DFT results

anisotropic Eliashberg theory in r²SCAN run on Ti₅Al₄ScN₁₀ (P3m1), spin-orbit: if heavy finished: superconducting transition temperature from anisotropic Eliashberg theory in r2SCAN, including any correction for spin-orbit coupling = 9.2 K
r²SCAN, for the best-conducting or the mean polarisation run on Hf₂MgN₃ (Immm) finished: first plasmon energy Ep (best-conducting or mean polarisation) = 2.34 eV
strained cells' levels (r²SCAN, without spin-orbit coupling) run on KSb₂Se₄ (P-1) finished: electron deformation potential = 1.0 eV
HSE06+D3 run on BHS (Pnnm) finished: magnetization M = 0.0 μ_B/atom